First-principles data

Bi$_4$SeS$_3$I$_4$ (space group Pm) by GGA-PBEsol (remark: doubtful: the cell and its end members may not have kept one structure) => BiSI–BiSeI mixing energy (Pnma endmembers as reference) 1.528 meV/atom
ordered Ga$_{0.5}$Al$_{0.5}$N (space group P3m1), (11-20) surface plane, 6.3-Å-thick slab by GGA-PBEsol => mean nearest-neighbour (NN) spacing 1.843 Å, film thickness t from the outermost nuclear positions 4.821 Å, closest atom–atom distance 1.797 Å
CdZn$_2$S$_3$ (space group P3m1), Sb dopant on a Cd site, site fraction 1/4 by r²SCAN => ΔE$_{sub}$ 3.15 eV
ScInN2 (space group P4/mmm), (110) surface, 11.4 Å film by HSEsol => calculated E$_g$^dir 1.596 eV
AlSb (space group F-43m), (110) surface, 8.7 Å film by GGA-PBEsol => mean nearest-neighbour (NN) spacing 2.653 Å, film thickness t from the outermost nuclear positions 7.111 Å, closest atom–atom distance 2.643 Å
VNbO$_4$ (space group I-4m2), (100) surface plane, 7.7-Å-thick slab by GGA-PBEsol => mean nearest-neighbour (NN) spacing 1.899 Å, film thickness t from the outermost nuclear positions 6.240 Å, closest atom–atom distance 1.819 Å
α′-CoFe, (110) surface plane, 6.0-Å-thick slab by GGA-PBE => mean nearest-neighbour (NN) spacing 2.424 Å, film thickness t from the outermost nuclear positions 4.042 Å, closest atom–atom distance 2.385 Å
In2AsSb (space group P3m1), (11-20) surface, 9.1 Å film by GGA-PBE => ionization potential (IP) 4.89 eV
AgInGe2O6 (space group R-3), (11-20) surface, 10.4 Å film by GGA-PBEsol => calculated E$_g$^dir 1.280 eV
α-NiS (space group P63/mmc), Cu substituting for Ni, 16.7% Cu by GGA-PBEsol => lattice parameter a 3.437 Å, unit cell dimension c 5.085 Å, doped-site bond distance d$_{avg}$, averaged over the 8 nearest neighbours 2.441 Å, lattice volume change on a per-atom basis 1.989 %
CoNi$_3$Si$_2$ (space group Pmc2$_1$), Ge dopant on a Si site (next to 4 Co and 6 Ni), site fraction 1/8 by r²SCAN => ΔE$_{sub}$ 0.92 eV
MgCd$_2$Pb$_3$O$_6$ (space group Imm2) by r2SCAN+rVV10 => volume 17.6 Å³ per atom
Ag (space group Fm-3m) by GGA-PBE => mean density of states in a window of roughly ±0.4 eV centred on E$_F$ 0.279 states/eV per atom
RuCuAl$_4$ (space group I422) by PET-OMat-S (machine-learned potential) => K$_0$ 76 GPa
2H-WSe$_2$ (space group P6$_3$/mmc), Br dopant on a Se site, +1% equibiaxial strain parallel to (0001), Br doping level 6.25% by HSEsol => calculated occupied-unoccupied gap 0.000 eV
B2 CsBr, (110) surface plane, 12.0-Å-thick slab by r2SCAN+D3(BJ) => ionization potential (IP) 5.47 eV; vs expt.: CsBr (Pm-3m): ionisation energy 7.29 eV (photoelectric threshold)
PbCl2-type CaF$_2$, (010) surface plane, 8.9-Å-thick slab by r²SCAN => γ$_{surf}$ 0.77 J m-2; vs expt.: CaF2 (Fm-3m): surface energy 0.45 J/m² (298 K)
In2SeS (space group P63mc), P substituting for S, 1 in 8 by HSE => calculated largest energy gap near the Fermi level 0.783 eV, calculated occupied-unoccupied gap 0.000 eV, net μ$_{spin}$ per cell 0.998 μ_B, highest spin moment of any atom 0.226 μ_B
ZrMo$_3$Te$_8$ (space group Pm), Bi dopant on a Te site (site 3 of 8), site fraction 1/16 by r2SCAN+D3(BJ) => ΔE$_{sub}$ 0.61 eV
Ti2TaNbO8 (space group Immm) by LAK => magnetic moment per atom 0.17 μB per atom
PtSSe (space group P-3m1), freestanding sheet, 3-layer-thick film by PBE+D3(BJ) => energy of cleavage 0.64 J m-2
β-Li$_3$Sb, (110) surface plane, 9.3-Å-thick slab by TPSS => CBM depth below vacuum 2.74 eV; vs expt.: Li3Sb (hexagonal, P63/mmc): electron affinity 2.9 eV (n-type)
CuPt-ordered Al$_{0.5}$Ga$_{0.5}$As (space group R3m), (11-20) surface plane, 4.0-Å-thick slab by RPBE+D3 (remark: doubtful: it includes the strain energy of another functional's geometry) => γ$_{surf}$ 0.72 J m-2
purple plague (AuAl$_2$) (space group Fm-3m), neutral Al self-interstitial, in the gold-rich limit, using a cell of 24 atoms by r²SCAN => ΔE$_f$ 2.12 eV